TaNbP2 (C2), Ti substituting for Nb (site 1 of 2), 16.7% Ti | mBJ | computed occupied-unoccupied gap 0.000 eV